Computed values

TM run on TlCNS (Pbcm), (010) surface, 16.7 Å film (remark: doubtful: it includes the strain energy of another functional's geometry) finished: surface energy = 0.22 J/m²
DFT (LDA) run on Ir2In5 (C2/c), (001) surface, 11.4 Å film (remark: doubtful: it includes the strain energy of another functional's geometry) finished: surface energy = 1.53 J/m²